First-principles data

According to optB86b-vdW, Ni2Cu7 (No. 189) has a density of states within about 0.4 eV of the Fermi level of 0.656 states/eV per atom.
At the AM05 level, cobalt at the ruthenium position in Mg2RuGa (No. 194) (substitution level 1/8) shows a density of states within about 0.4 eV of the Fermi level of 0.565 states/eV per atom.